DFT results

At the r²SCAN molecular dynamics level, the recoil ejection of HfF(OH) from the surface of amorphous HfO2 with 6.7 OH per nm², then modified (added HF: 1.7 per nm²) (kick along the outward normal to the group HfF(OH) as a whole, which has 4 Hf-O bonds to the surface and whose Hf lies 2.06 Å below the highest atom, 1.19 nm² cell at 0 K, one trajectory after a recoil of 10.69 eV, the departing fragment being the kicked atoms with any ligands that hung on them, less any that have broken away) (remark: may be off, as the trajectory didn't conserve energy well; a learned potential made the glass) shows a magnetic moment within the departing fragment's atomic spheres at 17.8 fs of 0.00 μB, a magnetic moment within the departing fragment's atomic spheres at 37.3 fs of 0.00 μB, a magnetic moment within the departing fragment's atomic spheres at 64.3 fs of 0.00 μB, a magnetic moment within the departing fragment's atomic spheres at 106.3 fs of 0.00 μB, a magnetic moment within the departing fragment's atomic spheres at 155.8 fs of 0.00 μB and a magnetic moment within the departing fragment's atomic spheres at 210.41 fs of 0.00 μB.